Calculations on triclinic VCr3SeS5 in P1, triclinic with DFT (PBEsol) (remark: not the ground state) yield an isotropic aggregate V_P of 5.732 km/s, an aggregate shear-wave velocity V_S of 3.477 km/s and a Debye temperature Θ_D from the average sound velocity of 448.4 K. Calculations on CdRh2Al in Fm-3m with PET-OMAD-S (machine-learned potential) yield an isotropic aggregate V_P of 5.264 km/s, an aggregate shear-wave velocity V_S of 2.630 km/s and a Debye temperature Θ_D from the average sound velocity of 359.4 K. Calculations on orthorhombic Ca6Mg3Ag2Au intermetallic in Cmmm, orthorhombic with r2SCAN meta-GGA yield an isotropic aggregate V_P of 3.834 km/s, an aggregate shear-wave velocity V_S of 2.070 km/s and a Debye temperature Θ_D from the average sound velocity of 227.4 K. With DFT (PBEsol), we obtain for orthorhombic Cs2Rb2KNa3S4 in Fmm2, orthorhombic an isotropic aggregate V_P of 3.327 km/s, an aggregate shear-wave velocity V_S of 1.786 km/s and a Debye temperature Θ_D from the average sound velocity of 191.6 K.